MgNSe3, neutral Mg vacancy in a sheet, 30-atom cell, from the pure elements / LDA (remark: doubtful: it includes the strain energy of another functional's geometry) / formation energy: 3.46 eV
Hf₄SnGeSi₂O₁₆ [#115], neutral vacancy on the O sublattice (site 2 of 4), 24-site supercell / GGA-PBEsol / largest shift of a host atom: 0.494 Å